First-principles data

Within r2SCAN+U, magnesium iron palladium oxide (MgFe2PdO6) (R3, rhombohedral) is found to have a modulus of elasticity in shear of 90 GPa and a Young's modulus of 234 GPa. Within DFT-r2SCAN, Ho4GeSi3 (Pmm2, orthorhombic) (remark: 4f levels left out) is found to have a calculated electronic band gap of 0.00 eV. Within DFT-r2SCAN, the (20-1) face of monoclinic Y2O3 is found to have a surface formation energy of 0.91 J/m2. Experimentally, Y2O3 (monoclinic, C2/m) has a mean surface energy of 2.78 J/m² (surface enthalpy). Within DFT-HSE06, magnesium gold aluminum sulfide (Mg2AuAlS4) (I-42m, tetragonal) is found to have a volume of 21.8 Å^3/atom. Within DFT-r2SCAN, ZnMn4S8 (R-3m) is found to have a formation energy from the elements of -0.80 eV atom⁻¹. Within DD-r2SCANH with spin-orbit coupling, CuBe2GaTe4 (I-42m) is found to have a calculated electronic band gap of 1.45 eV. Cl_i in cobalt gallium boride (Co10GaB3) (Fm-3m, cubic) was studied in DFT-r2SCAN, where its binding energy of a single interstitial Cl atom equals -1.88 eV, its ΔV on adding one Cl atom equals 10.9 Å^3 and its change in total magnetic moment of the cell on adding one Cl atom equals 1.11 Bohr magnetons. Within DFT-r2SCAN, the (110) surface of K2NaBP2 (C2/m) is found to have a surface formation energy of 0.37 J/m2.